Computed values

We ran the Bethe-Salpeter equation for an X-ray absorption spectrum (on r²SCAN's bands) on K2CO3 (P63/mmc) and found that its σ_abs at the first C K-edge XAS peak (BSE) is 8.70 Mb.
We ran the Bethe-Salpeter equation for an X-ray absorption spectrum (on r²SCAN's bands) on Nd2CF2 (P-3m1) and found that its σ_abs at the first C K-edge XAS peak (BSE) is 2.60 Mb.